We ran RPA+rSE@PBEsol//r2SCAN+rVV10 on AlCl3 on H-terminated 4H-SiC(0001), all top-layer Si dangling bonds capped by H (undissociated, 1.02 molecules/nm²) (remark: not checked against measurements; counts from the monomer, though the vapour can be largely dimers) and found that its ΔE_ads (negative means binding) is -0.42 eV.

We ran transition-state theory on rev-vdW-DF2//r2SCAN+rVV10 on Mo(C6H6)2 adsorbed on a full inhibitor layer of butanethiol (bound by BuSH → C4H9S* + ½ H2; 5.6 per nm²) on clean TiN(100) (lateral cell area 1.78 nm², under 10 Pa of gas) (remark: not checked against measurements; a structure isn't fully relaxed; its electronic state is in doubt; the reference layer relaxed to a lower form; with estimated vibrations) and found that its log10 θ_mol,eq (fractional, non-reactive) at 250 °C is -10.4.

When the gas-phase ion-pair formation e⁻ + NO → N⁺ + O⁻ + e⁻ is calculated with CCSD(T)//ωB97X-D3(BJ) (remark: not checked against measurements), the reaction threshold energy from thermochemistry at 0 K is 19.46 eV.

We ran optB88-vdW//r2SCAN+rVV10 on MoCl5 adsorbed on a full inhibitor layer of octylphosphonic acid (bound by OctPO3H2 + NH2* → PC8H18O3* + NH3; 4.3 per nm²), less one molecule per cell, on NH2/NH-terminated amorphous Si3N4 (4.3 NH2/nm², 4.3 NH/nm²) (lateral cell area: 1.16 nm²) (remark: not checked against measurements; one patch of a glass that a learned potential made; the reference layer relaxed to a lower form; the slab has a lower form) and found that its adsorption energy of the intact molecule, negative when bound is -0.71 eV.

When Si substituting for Al at the Σ11 (113)[1-10] symmetric tilt grain boundary in L12 Al3Sc (one solute atom per 1.11 nm²) is calculated with PBEsol (remark: not checked against measurements), the solute binding energy at the most stable site relative to a substitutional site in bulk Al3Sc, negative if bound is -0.28 eV.

When tetragonal (P42/nmc) Hf0.5Zr0.5O2 with Sc on 6.25% of the cation sites and Ta on 6.25% of the cation sites (stress-free, one quasi-random Hf14Zr14Sc2Ta2O64 cell) is calculated with PBEsol (remark: not checked against measurements), the average ion-clamped dielectric constant ε_∞ is 5.41.

When an O atom (bonded to H and O, and to Ta of the surface) of intact adsorbed H2O2 on bare cubic TaN(100), distorted (coverage 0.65 per nm²) is calculated with r2SCAN on r2SCAN+rVV10 geometries (remark: the thin slab distorts; the surface is metastable, as it has a lower form; at best metastable, as a reacted form is lower), the atoms-in-molecules (AIM) charge on O in the ground state is -0.73 e, the net Bader charge of the core-ionized oxygen atom, core-hole charge included is -0.62 e and the Bader electrons gained by the adsorbate upon core-hole creation (overestimates the charge transfer) is 0.93.

When a single Cu atom adsorbed on Ni(100) is calculated with RPBE (remark: the same calculation in r2SCAN+rVV10 missed its lab check on metal adatoms), the adatom binding energy relative to the free atom (negative = bound) is -2.788 eV.